First-principles data

BN (F-43m), vacancy of B next to a vacancy of N, charge +1, spin 1/2, about Cs symmetry, nucleus: B with 4 N at 1.52 to 1.59 Å, 1.52 Å from the atom with the most spin; r²SCAN on HSE06 geometries; ¹¹B quadrupolar coupling constant C_Q 0.46 MHz; Voronoi spin population of the atom -0.009 electrons
Ta on Mo's site in free-standing monolayer MoS2 (2H) under 4% biaxial tension; HSE06 (remark: such sites, shapes and spins missed their lab check); spin magnetic moment per supercell, charge state +1 0.0 Bohr magnetons; nearest-neighbor Ta–S distance in charge state +1 2.46 angstrom; Bader charge of the Ta atom in charge state +1 1.95 e; spin magnetic moment per supercell, charge state 0 1 Bohr magnetons; nearest-neighbor Ta–S distance in charge state 0 2.47 angstrom; Bader charge of the Ta atom in charge state 0 1.95 e
a-InGaZnO4 (low density, 4.75 g/cc), O atom (bonded to 1 In, 1 Ga and 1 Zn at 1.82 to 2.13 Å), no defects, quench #7; LAK on r²SCAN geometries (remark: such values missed their lab check; a learned potential made the glass); ¹⁷O quadrupolar coupling constant C_Q 4.77 MHz
the gas-phase dissociative ionization e⁻ + SnCl2(OH)2 → SnCl2(OH) + OH⁺ + 2 e⁻; r²SCAN-D4//ωB97X-D3(BJ) (remark: not checked against measurements); minimum energy thermochemically required for the reaction at 0 K 16.47 eV
monoclinic B4C (tetraboron carbide) (Cm), Zn in an interstitial position (Zn(i)); HSE06; shortest Zn–B bond length, q = +2 2.00 angstrom; shortest Zn–B bond length, q = 0 1.94 angstrom; shortest Zn–B bond length, q = -2 1.95 angstrom
an O vacancy near the interface of nitrided SiO2 on the polar faces of 4H-SiC, 2.3 Å into the amorphous SiO2 from interface 2, the C face, (000-1), of 4H-SiC against nitrided SiO2, at a site bonded to 2 Si; r2SCAN (remark: one site in one model; not converged with the cell's size; the same calculation in HSE06 missed its lab check); U_eff (q = +1) -0.75 eV
symmetric tilt grain boundary on the (101) plane about the [010] axis in WSi2 (C11b structure); PBEsol (remark: not checked against measurements; the cut leaves faces that lie above the crystal's plain ones); work of separation, W_sep 5.01 J/m^2
bare ruthenium(0001), reaction Hf(NMe2)4 → C8H23HfN4* + H* (by C-H scission; Hf(NMe2)4 = tetrakis(dimethylamido)hafnium) at a full inhibitor layer of pyridine (bound by pyridine → pyridine*; 2.5 per nm²), in-plane cell area 1.57 nm²; rev-vdW-DF2//r²SCAN+rVV10 (remark: not checked against measurements; the inhibitors move aside, over an unknown barrier); energy of the adsorbed products relative to the separated reactants 0.04 eV
V_O with 2 added H near the a-HfO2/a-InGa3Zn2O8 interface, 5.8 Å from interface 1 on the amorphous HfO2 side; r2SCAN (remark: one site in one model; the passivant doesn't stay bonded at the defect; this method missed its lab check); oxygen-hydrogen bond length, charge state +4 0.972 angstrom; harmonic-approximation O-H stretch wavenumber ν̃ at q = +4 3655 cm-1; anharmonically corrected O-H stretching frequency, q = +4 3476 cm-1; harmonic ν(O-D) at q = +4 2661 cm-1; O-D stretch frequency including anharmonicity, defect charge +4 2565 cm-1
Pt_3/ZnO(10-10) (wurtzite, bare surface), unreacted with the surface; PBEsol (remark: the same calculation in r2SCAN+rVV10 missed its lab check; rests on an intact structure that is metastable against reacting with the surface; the flat form isn't level); energy of the heaped or upright form less the flat-lying form 0.62 eV
SiCl2 adsorbed on the Si-terminated CoSi2(111) surface pre-covered by 10.8 O nm⁻², slab cell with a surface area of 1.12 nm²; rev-vdW-DF2 (remark: the surface itself rearranges; the layer rearranges into a lower form than its reference; an adsorbed state may be short-lived; the layer has a lower arrangement that the search missed; may include a further rebuilding of the surface); shortest Cl–Si bond length between adsorbate and surface 2.21 angstrom; shortest Si–Co bond length between adsorbate and surface 2.21 angstrom; shortest adsorbate-surface Si-Si bond length 2.39 angstrom; max. Cl-Si bond length (adsorbate) 2.51 angstrom
cubic Rh (metallic rhodium) (Fm-3m), unsupported 1.76-nm-thick nanosheet with (111) faces, made, thickness: 8 atomic layers, adsorbate: H (ordered, top side only), coverage: 8 atoms/nm²; RPBE on rescaled r²SCAN geometries (remark: this method missed its lab check on elements' work functions); average work function of the top and bottom surfaces 5.02 eV
Σ59 (3 3 10)[1-10] symmetric tilt grain boundary in bcc Nb; PBEsol (remark: the same calculation in r2SCAN missed its lab check; may depend on the cell's size); grain boundary formation energy 1.344 J/m^2
polar orthorhombic (Pca21) HfO2 with Tm on 12.5% of the cation sites and compensating vacancies on 3.12% of the O sites, zero stress, one Hf28Tm4O62 special quasirandom structure (SQS); r²SCAN+rVV10 (remark: not checked against measurements); one third of the trace of the optical dielectric tensor 4.60
W(C6H6)2 in solid form, molecular crystal, space group Pa-3, 4 formula units per primitive cell, hypothetical packing copied from the Cr analogue; PBE0-D4//rev-vdW-DF2 (remark: the same calculation in rev-vdW-DF2 missed its lab check on differences between like compounds; the crystal wasn't fully relaxed); static energy of sublimation ΔE_sub, phonons and molecular vibrations excluded 89.8 kJ mol⁻¹; latent heat of sublimation at 298 K 84.8 kJ mol⁻¹; D4 dispersion contribution to the static sublimation energy 102.5 kJ mol⁻¹
NH2/NH3-terminated AlN(0001), with NH2 on 3/4 and NH3 on 1/4 of the topmost Al atoms, reaction N-H* + SiMe2(NMe2)2 → N-SiMe2(NMe2)* + HNMe2 (SiMe2(NMe2)2 = bis(dimethylamino)dimethylsilane), in-plane cell area 1.00 nm²; r²SCAN+rVV10 (remark: includes a surface proton's move; the polar slab has an unscreened field); Si-N distance of the bond formed in the reaction, in the product geometry 1.83 angstrom
Sc atom adsorbed on the mixed Sc–Si termination of CrB-type ScSi(010), non-reconstructed surface, lowest-γ termination; RPBE (remark: the same calculation in r2SCAN missed its lab check on pure metals' adatoms; uses lower magnetic states in which it wasn't relaxed); E_m (∥ [001]) 0.28 eV; effective diffusion barrier along [001], formation energy plus migration barrier, stoichiometric crystal at 300 °C 2.89 eV; migration barrier perpendicular to [001] 0.55 eV; diffusion activation energy Q = E_f + E_m across [001], stoichiometric crystal at 300 °C 3.16 eV
monoclinic hafnium dioxide (P21/c), Ru in an interstitial position (Ru(i)), most stable configuration of each charge state; HSE06 (remark: the supercell may bias an open shell's anisotropy; not checked against measurements); lowest diagonal component of the elastic dipole tensor in its principal axes, for charge state +1 and a Fermi level at the valence band edge (positive if it swells the crystal) 4.2 eV; middle of the three eigenvalues of the elastic dipole P, charge state q = +1, Fermi level pinned at the VBM, P > 0 for expansion 11.7 eV; elastic dipole tensor, max. principal value (q = +1, E_F at VBM, > 0 for expansion) 17.0 eV
Hf substituting for Mo adjacent to V_Te in free-standing monolayer 2H-MoTe2; HSE06 (remark: such values missed their lab check); (0/+) charge transition level above the VBM 0.25 eV; (0/+) charge transition level below the CBM 1.32 eV; absolute (+1/0) transition level (vacuum level = 0) -4.97 eV; (-/0) charge transition level above the VBM 0.63 eV; (-/0) charge transition level below the CBM 0.94 eV; absolute (0/-1) transition level (vacuum level = 0) -4.59 eV
MoOCl4 adsorbed on Mo/N-terminated β-Mo2N(001); rev-vdW-DF2 (remark: some starts fell apart, so it may be short-lived); shortest adsorbate-surface Mo-Mo bond length 2.87 angstrom; shortest Cl–Mo bond length between adsorbate and surface 2.42 angstrom; shortest O–Mo bond length between adsorbate and surface 2.00 angstrom; max. Mo-Cl bond length (adsorbate) 2.58 angstrom; molybdenum–oxygen bond length in the adsorbate 1.81 angstrom
free-standing Hf0.5Zr0.5O2 slab (parent phase: monoclinic P21/c, orientation: (111), cation layers: 5), hafnium planes alternating with zirconium planes, each surface having 1 oxygen atom(s) per 49 Å² cell replaced with 2 fluorine atoms apiece; r²SCAN+rVV10 (remark: the same calculation in HSE06 missed its lab check; the k-mesh can miss a band edge); bulk-based ionization potential (IP) of the surface with higher E_vac 7.98 eV; ionization energy from the bulk VBM at the surface with the lower vacuum level 7.96 eV
As in place of one Si atom 0.6 Å below the Si-terminated C54-TiSi2(111) surface, axes a < b < c; r²SCAN+rVV10 on rescaled rev-vdW-DF2 geometries (remark: the same calculation in rev-vdW-DF2 missed its lab check on pure metals; the clean surface is partly reconstructed); ΔE_sub (As from AsH3(g) − 3/2 H2(g), Si to Si(s)) -1.33 eV; segregation energy relative to the equivalent site 4.4 Å below the surface (negative if this site is favored) -0.77 eV
bare TiN(100) surface, reaction [C2H3O2]* + MoOCl4 → Cl* + [C2H3O2]MoOCl3* at a full inhibitor layer of acetic acid (bound by AcOH → C2H3O2* + ½ H2; 5.6 per nm²), in-plane cell area 1.78 nm²; rev-vdW-DF2//r²SCAN+rVV10 (remark: not checked against measurements); energy of the adsorbed products relative to the separated reactants -1.16 eV
Ir(CH2CHCH2)(CH2CCH2) adsorbed on the Ir(211) surface; rev-vdW-DF2; net adsorbate charge (Bader partitioning of the electron density) -0.23 e; ΔΦ (after minus before adsorption) at one adsorbate per 1.09 nm² -0.96 eV; wavenumber of the stiffest harmonic adsorbate mode 3078 cm-1
InCl3/RuAl(110) adsorption system with a bare substrate, coverage 1.00 per nm², reacted: split into InCl (on Ru) and 2 × Cl (on Al and Ru), 2 In-Cl bonds opened; r²SCAN+rVV10; nonlocal dispersion contribution to the adsorption energy -0.63 eV
cubic boron monophosphide, Co substitutional on B (CoB), defect charge +1, spin moment 1 μ_B, 1×10²⁰ defects per cm³, phonon-electron scattering not included; HSE06 (partly with r²SCAN force constants) + T-matrix and Boltzmann transport (remark: the same calculation in r2SCAN missed its lab check on dopants that give free carriers; leaves out scattering by the defect's spin or reorientation; rough, as its spin state depends on the k-points); average rate of phonon scattering by defects at 1.5 THz 2.4 ns⁻¹; average rate of phonon scattering by defects at 2 THz 12 ns⁻¹; average rate of phonon scattering by defects at 3 THz 670 ns⁻¹; average rate of phonon scattering by defects at 4 THz 150 ns⁻¹; average rate of phonon scattering by defects at 6 THz 240 ns⁻¹; average rate of phonon scattering by defects at 8 THz 160 ns⁻¹
diamond cubic Si (Fd-3m), Ag on Si's site next to interstitial H, charge +1, spin 1/2, about C1 symmetry, nucleus: Si with 4 Si at 2.33 to 2.36 Å, 6.14 Å from the atom with the most spin; PBEsol on HSE06 geometries; Voronoi spin population of the atom 0.032 electrons
Ge–H bond rupture by H2O attack on the Ge model cluster Ge(GeH3)(OH)2–H in liquid water, +3 explicit H2O, pure H2O, associative; PBE0-D3(BJ)/SMD//B3LYP-D4 (remark: this method missed its lab check; the change with temperature is unreliable; ωB97M-V's barriers for Ge and SiGe are far above those from measured etch rates); log10 of the reaction rate per bond in 1/s from the Eyring equation for pure water at 80 °C -8.4; log10 of the reaction rate per bond in 1/s from the Eyring equation for pure water at 160 °C -6.1
gas-phase silylation TiCpCl3 + SiH4 → Ti(SiH3)Cl3 + CpH; ωB97X-D3(BJ); reacting Ti-C bond length in reactant 1 2.32 angstrom; Mayer bond order of the first reactant's reacting titanium–carbon bond 2.13; q_Hirshfeld(Ti) in the first reactant 0.35 e; r(H-Si) for the reacting bond of reactant 2 1.48 angstrom; second-reactant Mayer bond order for the H–Si bond that undergoes reaction 0.96
gaseous SiF4, 10 Pa diluted in 100 Pa N2; unimolecular rate theory on CCSD(T)//PBE0-D3(BJ) (remark: the same calculation in ωB97M-V missed its lab check on main-group rates); log10 of the upper limit to the total single-step unimolecular decomposition rate in s⁻¹ at 100 °C -78.1; log10 of the upper limit to the total single-step unimolecular decomposition rate in s⁻¹ at 200 °C -58.1; log10 of the upper limit to the total single-step unimolecular decomposition rate in s⁻¹ at 300 °C -45.1; log10 of the upper limit to the total single-step unimolecular decomposition rate in s⁻¹ at 400 °C -36.1
bare WC(0001), ending in W, reaction aniline → C6H6N* + H* (by C-H scission), in-plane cell area 0.88 nm²; optB88-vdW//r²SCAN+rVV10 (remark: r2SCAN+rVV10 missed its lab check on barriers); E_TS − E_IS, with the adsorbed state as initial state (IS) 1.29 eV; transition-state level, with the zero of energy at the separated reactants -1.63 eV
sublimation 1/2 Al2(C4H10NO)2(Me)4(s) → AlC6H16NO(g) (C4H10NO has SMILES CNCCC[O-]), molecular solid crystallizing in P21/c, primitive cell containing 2 formula units; PBE0-D4//rev-vdW-DF2 (remark: the same calculation in rev-vdW-DF2 missed its lab check on differences between like compounds); static energy of sublimation ΔE_sub, phonons and molecular vibrations excluded 117.6 kJ mol⁻¹; latent heat of sublimation at 298 K 111.0 kJ mol⁻¹